DFT results

Formula & Space group & System & experiment & Functional & Remark & Result \\
\hline
copper(100) surface & Fm$\bar{3}$m, no. 225 & assuming the surface does not reconstruct & work function 4.59 eV (fcc, single crystal, (100) face, photoemission) & PBEsol & not checked against measurements & WF 4.6 eV \\
amorphous In-Ga mixed oxide with a molar In-to-Ga ratio of 1:1 & - & O atom (bonded to 3 Ga at 1.88 to 1.98 Å), defect-free, melt-quenched sample 2 & - & LAK on r2SCAN geometries & such values missed their lab check; a learned potential made the glass & ¹⁷O quadrupolar coupling constant C_Q 5.20 MHz \\
gaseous IrF3(NH2)⁻ & - & anion of: amidotrifluoroiridium & - & ωB97M-V//ωB97X-D3(BJ) & - & ground state multiplicity M 3 \\
hydroxylated m-HfO$_2$($\bar{1}$11) slab with 2.3 singly coordinated and 2.3 bridge-bonded OH groups per nm² of surface & - & O atom (in C9H21O3Ti; bonded to C and Ti, and to Hf of the surface; one of 2 alike) of the adsorbed product of the step O-H* + Ti(OiPr)4 → O-Ti(OiPr)3* + iPrOH, adsorbed at an areal density of 0.76/nm² & - & r2SCAN ΔSCF on r2SCAN+rVV10 geometries & its lab check passed, but had no case like this; the product may have lower forms & O 1s core-level binding energy (CLBE, from the surface's pre-adsorption vacuum level, aligned to one measured peak) 536.46 eV; O 1s core-level shift with respect to the substrate line 1.25 eV; initial-state component of the O 1s binding energy shift with respect to the substrate line 0.83 eV; final-state (screening) contribution to the O 1s binding energy shift from the substrate line 0.42 eV \\
(100) HfF$_4$ surface & - & reaction Hf* + 4 F* + 2 CH3SH(g) → Hf vacancy + HfF2(SCH3)2(g) + 2 HF(g) at a top Hf atom (originally bonded to 6 F), surface unit cell of 1.52 nm² & - & r2SCAN+rVV10 & this method missed its lab check on which materials etch & overall ΔE per removed atom 5.48 eV \\
amorphous SiO2 with 4.1 OH per nm² & - & reaction O-H* + AlMe2(OiPr) → O-AlMe2* + iPrOH (AlMe2(OiPr) = isopropoxodimethylaluminium) at a full inhibitor layer of bis(dimethylamino)dimethylsilane (bound by SiMe2(NMe2)2 + H* → SiC4H12N* + C2H7N; 2.1 per nm²), 1.45 nm² cell & - & HSE06-D3(BJ)//r2SCAN+rVV10 & not checked against measurements; one patch of a glass that a learned potential made; the slab has a lower form; the top may be a constrained point on the way into the layer & transition-state energy referenced to the reactants at infinite separation -0.74 eV \\
SiMe3(OH) adsorbed on bare α-Al2O3(0001) & - & coverage 0.73 per nm², reacted: split into SiC2H7O (on Al and O) and CH3 (on Al), 1 Si-C bond opened & - & HSE06-D3//r2SCAN+rVV10 & not checked against measurements; other products may be lower & reactive adsorption energy from the gas (negative if exothermic) -2.14 eV \\
[Cu(C$_7$H$_6$N$_2$)(H$_2$O)$_2$]⁺(aq) & - & T-shaped, singlet, ligand bound by 1 ring N, protonated at ring N; ligand, in any protonation state: benzimidazole & - & ωB97M-V/SMD//B3LYP-D4 with 12 explicit outer waters & - & total IAO charge on the outer water molecules 0.26 e \\
gas-phase dissociative ionization e⁻ + SiMe3(iPr) → SiMe3⁺ + iPr + 2 e⁻ & - & - & - & CCSD(T)//ωB97X-D3(BJ) & not checked against measurements & thermochemical onset at 0 K 9.91 eV \\
dissociative electron ionisation of isolated Sc(NH$_2$)$_2$ (products: Sc(NH$_2$), NH$_2$⁺, 2 e⁻) & - & - & - & r2SCAN-D4//ωB97X-D3(BJ) & not checked against measurements & thermochemical onset at 0 K 14.99 eV \\
F/Si(100)-(2×1) with F-Si-Si-F dimers & - & etch step (*Si)2(*SiF)Si• + Br2(g) → (*Si)2(*SiF)SiBr + Br(g) (the dangling bond taking Br from Br2), 1.18 nm² supercell & - & HSE06-D3(BJ)//r2SCAN+rVV10 & not checked against measurements; other bonds change too; without the halogen atom's spin-orbit coupling & energy of the separated products relative to the separated reactants -1.40 eV; reaction energy before product desorption (relative to isolated reactants) -3.13 eV \\
TiO$_2$:Al (rutile, 2 Al_Ti + 1 V_O in 8 f.u.) & - & lowest-energy configuration found, (001) film under +2% biaxial strain, space group Cm, ideal rutile axes with a ≤ b, single domain at 0 K and constant strain & - & LDA & the same calculation in r2SCAN+rVV10 missed its lab check; undoped rutile TiO2 comes out much too soft & smallest principal static dielectric constant ε$_s$,min 26.7; intermediate principal static dielectric constant 31.0; largest principal zero-frequency dielectric constant 74.6 \\
gas-phase ion-pair formation e⁻ + GaMe2(OH) → GaMe(OH)⁺ + CH3⁻ + e⁻ & - & - & - & r2SCAN-D4//ωB97X-D3(BJ) & not checked against measurements & thermochemical onset at 0 K 9.87 eV \\
nitrogen substituting for oxygen in amorphous indium gallium zinc oxide (In:Ga:Zn = 2:2:1) & - & In–O bond distances of 2.04, 2.06 and 2.07 Å at this oxygen site before the defect is introduced & - & HISS & a learned potential made the glass; not checked against measurements, and a related check on crystals missed; one site in one model & charge-state transition level (+1/-1) under the CBM 1.45 eV; charge-state transition level (+1/-1) referenced to the VBM 1.90 eV \\
melt-quenched amorphous InGaZnO$_4$ (quench rate 270 K/ps) & - & O atom (neighbours Ga at 1.83 Å (which has 4 O), Ga at 1.87 Å (4 O), In at 2.16 Å (5 O); 2.41 Å from the defect) at an O vacancy (charge +2; the missing O was bonded to 3 In and 1 Ga; nearest metals In at 2.2 Å, In at 2.3 Å, Ga at 2.3 Å, In at 2.7 Å and In at 3.4 Å), 1 eV broadening applied, energy calibrant: measured ZnO peak & - & r2SCAN with a full core hole & not checked against measurements; a learned potential made the glass; the structure isn't a minimum in HSE06 & X-ray absorption cross-section σ at O K-edge peak 1 of 2 1.26 Mb; O K-edge absorption cross section at the 2nd of 2 peaks 0.38 Mb \\
gas-phase dissociative ionization e⁻ + WCp2 → WCp⁺ + Cp + 2 e⁻ & - & - & - & B2GP-PLYP-D3(BJ)//ωB97X-D3(BJ) & not checked against measurements; a ground state's spin is unsure & thermochemical onset at 0 K 12.40 eV \\
N on O's site in amorphous Ga-Zn oxide (Ga:Zn = 1:1) & - & at an O site originally bonded to Ga at 1.88 Å, Ga at 1.88 Å, Ga at 1.97 Å & - & r2SCAN & a learned potential made the glass; not checked against measurements, and a related check on crystals missed; one site in one model & reaction energy ΔE for V_O (charge 0) + ½N$_2$ → filled site (charge -1) with E$_F$ at the conduction band minimum (negative if favourable) -1.17 eV; reaction energy ΔE for V_O (charge +2) + ½N$_2$ → filled site (charge -1) with E$_F$ at the conduction band minimum (negative if favourable) -1.73 eV \\
bare Ta(110) surface & - & reaction MoOCl4 → MoOCl3* + Cl*, surface cell area 1.23 nm², p = 10 Pa & - & transition-state theory on optB88-vdW//r2SCAN+rVV10 & r2SCAN+rVV10 missed its lab check on sticking probabilities; a lower, reacted state exists; an upper limit; no saddle was found; other bonds change too & log10 of the net rate per site in s⁻¹ at 150 °C, for this reaction in the absence of competing ones 4.2; log10 of the net rate per site in s⁻¹ at 250 °C, for this reaction in the absence of competing ones 4.2; log10 of the net rate per site in s⁻¹ at 350 °C, for this reaction in the absence of competing ones 4.1; log10 of the net rate per site in s⁻¹ at 450 °C, for this reaction in the absence of competing ones 4.1 \\
bromine transfer from adsorbed MoOBr$_2$ to the Si-terminated (10$\bar{1}$1) surface of hexagonal MoSi$_2$ to form adsorbed MoOBr & - & - & - & RPBE//rev-vdW-DF2 & this method puts whole depositions too far uphill; the surface itself rearranges & ΔE of reaction with adsorbates at infinite separation 0.10 eV \\
Al-for-Ni substitution at the Σ5 (310)[001] STGB of fluorite NiSi$_2$ & - & 0.92 nm² per solute atom & - & PBEsol & not checked against measurements & E$_{seg}$,min (from a substitutional site in bulk NiSi$_2$, negative if bound) -2.05 eV \\
clean RuAl(110) & - & F atom (bonded to C; one of 3 alike) of intact adsorbed CF3COOH, adsorbed at an areal density of 1.00/nm² & - & r2SCAN+rVV10 & - & r(F-C) 1.34 Å; vertical position with respect to the top non-H surface atom prior to adsorption 3.4 Å \\
•Si≡Si3 defect near the Si$_2$N$_2$O/Si(001) interface & - & depth in Si = 1.0 Å, relative to interface 2 & - & TASK & one site in one model; shallow levels aren't counted & energetically favored charge state with E$_F$ at the VBM of silicon 0.00 e; stable charge state at the Si CBM -1 e \\
w-AlN with 12.5% of the cation sites occupied by Mg and 12.5% by Zr (dopants in fully substituted c-axis columns) & - & unstrained single-domain Al$_{36}$Mg$_6$Zr$_6$N$_{48}$ supercell & - & PBEsol & the same calculation in r2SCAN+rVV10 missed its lab check & piezoelectric strain coefficient d$_{33}$ 11.9 pm/V; piezoelectric strain coefficient d$_{31}$ -4.6 pm/V; piezoelectric strain coefficient d$_{15}$ -3.2 pm/V; piezoelectric strain coefficient d33,f of a laterally clamped film, along c 7.90 pm/V \\
HfZrO4 & Pc & vacancy of Hf, polar orthorhombic phase, Hf and Zr in alternate (001) planes, charge -1, spin 1/2, about C1 symmetry, nucleus: O with 1 O at 1.32 Å and 1 Zr at 2.42 Å, part of the defect and with the most spin & - & HSE06 & the state is in doubt & p-orbital spin population in the atom's PAW sphere 0.511 electrons \\